Computed values

bare Ru(0001), reaction [C5H9O2]* + Ru(tmm)(CO)3 → [C5H9O2]Ru(tmm)(CO)2* + CO (Ru(tmm)(CO)3 = tricarbonyl(trimethylenemethane)ruthenium) at a full inhibitor layer of pivalic acid (bound by tBuCOOH → C5H9O2* + ½ H2; 3.8 per nm²), 1.57 nm² cell; rev-vdW-DF2//r2SCAN+rVV10 (remark: not checked against measurements; from a constrained structure, not a true saddle); E_TS relative to the separated reactants: 3.11 eV; activation energy E_a referenced to the adsorbed state: 3.61 eV
amorphous SiO2 surface bearing 4.1 OH groups per nm², reaction [C4H9O3P]H* + RuO4 → [C4H9O3P]ORuO2(OH)* at a full inhibitor layer of butylphosphonic acid (bound by BuPO3H2 + OH* → PC4H10O3* + H2O; 3.4 per nm²), surface cell area 1.45 nm²; HSE06-D3(BJ)//r2SCAN+rVV10 (remark: not checked against measurements; its electronic state is in doubt; one patch of a glass that a learned potential made; the slab has a lower form); E_TS relative to the separated reactants: 0.59 eV; activation energy E_a referenced to the adsorbed state: 1.29 eV
amorphous HfO2 surface bearing 6.7 OH groups per nm², reaction O-H* + HfCp(NMe2)3 → O-Hf(C5H5)(NMe2)2* + HNMe2 (HfCp(NMe2)3 = (cyclopentadienyl)tris(dimethylamido)hafnium) at a full inhibitor layer of bis(dimethylamino)dimethylsilane (bound by SiMe2(NMe2)2 + H* → SiC4H12N* + C2H7N; 1.7 per nm²), less one molecule per cell,, surface cell area 1.19 nm²; ωB97M-V//r2SCAN+rVV10 (remark: not checked against measurements; from a constrained structure, not a true saddle; one patch of a glass that a learned potential made); E_TS relative to the separated reactants: -1.07 eV; activation energy E_a referenced to the adsorbed state: 0.51 eV; shift of the transition-state energy by the inhibitor, inhibited less uninhibited surface, each at its best site: 0.74 eV
amorphous Al2O3 surface bearing 7.2 OH groups per nm², reaction O-H* + MoCl5 → O-MoCl4* + HCl at a full inhibitor layer of CF3C2H4SH (bound by CF3C2H4SH + OH* → C3H4SF3* + H2O; 2.7 per nm²), less one molecule per cell,, surface cell area 1.11 nm²; rev-vdW-DF2//r2SCAN+rVV10 (remark: not checked against measurements; an unconfirmed saddle; one patch of a glass that a learned potential made; the slab has a lower form); E_TS relative to the separated reactants: -0.23 eV; activation energy E_a referenced to the adsorbed state: 1.53 eV; shift of the transition-state energy by the inhibitor, inhibited less uninhibited surface, each at its best site: 0.78 eV
clean W(110), reaction [C2H5O]* + Mo(PhEt)2 → [C2H5O]Mo(PhEt)* + PhEt (Mo(PhEt)2 = bis(ethylbenzene)molybdenum) at a full inhibitor layer of ethanol (bound by EtOH → C2H5O* + ½ H2; 6.7 per nm²), less one molecule per cell,, surface cell area 1.48 nm²; rev-vdW-DF2//r2SCAN+rVV10 (remark: not checked against measurements; from a constrained structure, not a true saddle; the reference layer relaxed to a lower form); E_TS relative to the separated reactants: 2.74 eV; activation energy E_a referenced to the adsorbed state: 3.16 eV
Cu2O(100) with 5.6 bridging OH per nm² (a model of copper's native oxide), reaction Ru(EtCp)2 → C14H17Ru* + H* (by C-H scission, and then H2O leaves to the gas; Ru(EtCp)2 = bis(ethylcyclopentadienyl)ruthenium) at a full inhibitor layer of bis(dimethylamino)dimethylsilane (bound by SiMe2(NMe2)2 + H* → SiC4H12N* + C2H7N; 1.4 per nm²), 1.43 nm² cell; rev-vdW-DF2//r2SCAN+rVV10 (remark: not checked against measurements); E_TS relative to the separated reactants: 0.93 eV; activation energy E_a referenced to the adsorbed state: 1.62 eV; shift of the transition-state energy by the inhibitor, inhibited less uninhibited surface, each at its best site: 0.23 eV; reaction energy before product desorption, relative to the separated reactants: 0.62 eV; energy of the separated products relative to the separated reactants: 1.28 eV
bare C54-phase TiSi2(001), reaction [C5H4N]* + HfCl4 → Cl* + [C5H4N]HfCl3* at a full inhibitor layer of pyridine (bound by pyridine → C5H4N* + H*; 3.8 per nm²), less one molecule per cell,, surface cell area 1.57 nm²; rev-vdW-DF2//r2SCAN+rVV10 (remark: not checked against measurements; the slab has a lower form; the top may be a constrained point on the way into the layer); E_TS relative to the separated reactants: 0.02 eV
a-Si3N4 with an areal density of 4.3 per nm² for NH2 and 4.3 per nm² for NH, reaction N-H* + Hf(MeCp)2Me2 → N-Hf(MeCp)2Me* + CH4 (Hf(MeCp)2Me2 = dimethylbis(methylcyclopentadienyl)hafnium) at a full inhibitor layer of acetic acid (bound by AcOH + NH2* → C2H3O2* + NH3; 4.3 per nm²), less one molecule per cell,, surface cell area 1.16 nm²; r2SCAN+rVV10 (remark: not checked against measurements; its edge-sharing tetrahedra may be unusually reactive; one patch of a glass that a learned potential made; the slab has a lower form); E_TS relative to the separated reactants: 0.92 eV; shift of the transition-state energy by the inhibitor, inhibited less uninhibited surface, each at its best site: 0.81 eV; reaction energy before product desorption, relative to the separated reactants: -0.80 eV; energy of the separated products relative to the separated reactants: -0.59 eV
bare TiN(100) surface, reaction Ru(dmbd)(CO)3 → Ru(CO)3* + dmbd* (Ru(dmbd)(CO)3 = tricarbonyl(2,3-dimethylbutadiene)ruthenium) at a full inhibitor layer of acetic acid (bound by AcOH → C2H3O2* + ½ H2; 5.6 per nm²), surface cell area 1.78 nm²; rev-vdW-DF2//r2SCAN+rVV10 (remark: not checked against measurements; from a constrained structure, not a true saddle); E_TS relative to the separated reactants: 4.17 eV; shift of the transition-state energy by the inhibitor, inhibited less uninhibited surface, each at its best site: 4.66 eV
clean Cu(111), reaction HfCp(NMe2)3 → Hf(C5H5)(NMe2)2* + NMe2* (HfCp(NMe2)3 = (cyclopentadienyl)tris(dimethylamido)hafnium) at a full inhibitor layer of methanesulfonic acid (bound by MeSO3H → CH3SO3* + ½ H2; 5.4 per nm²), less one molecule per cell,, surface cell area 1.48 nm²; optB88-vdW//r2SCAN+rVV10 (remark: not checked against measurements; an unconfirmed saddle; the inhibitors move aside, over an unknown barrier; the reference layer relaxed to a lower form); E_TS relative to the separated reactants: 0.57 eV; activation energy E_a referenced to the adsorbed state: 1.62 eV; shift of the transition-state energy by the inhibitor, inhibited less uninhibited surface, each at its best site: 0.96 eV
amorphous HfSiO4, reaction Si-O + H2O → Si-OH + H-O of one molecule with one Si-O bond, at one 1.61 Å bond picked as typical, with the attacked Si bonded to 4 O, and the leaving O to 1 Si and 2 Hf at angles of 96° and 159° to the bond; PBE0-D3(BJ) on r2SCAN+rVV10 geometries (remark: barely checked against measurements; a learned potential made the glass; other bonds change too; probably about 0.2 eV too low, to judge by coupled cluster on molecules; the search is unsure in glasses with a metal; the attacked bond doesn't fully break); ΔE‡ (relative to the separated gas molecule and glass): 1.32 eV
clean Mo(110), reaction Hf(NMe2)4 → Hf(NMe2)3* + NMe2* (Hf(NMe2)4 = tetrakis(dimethylamido)hafnium) at a full inhibitor layer of (dimethylamino)trimethylsilane (bound by SiMe3(NMe2) → SiC5H14N* + ½ H2; 2.0 per nm²), surface cell area 1.54 nm²; optB88-vdW//r2SCAN+rVV10 (remark: not checked against measurements; the inhibitors move aside, over an unknown barrier); E_TS relative to the separated reactants: 0.74 eV; activation energy E_a referenced to the adsorbed state: 1.52 eV; shift of the transition-state energy by the inhibitor, inhibited less uninhibited surface, each at its best site: 3.50 eV; reaction energy before product desorption, relative to the separated reactants: 0.47 eV